DFT results

| crystal | symmetry | system | method | minimum optical phonon frequency ω_min at the Γ point (imaginary modes negative) [cm^-1] |
|---|---|---|---|---|
| VB2 | R-3m | on the lattice of CrB2 | r²SCAN | 324.3 |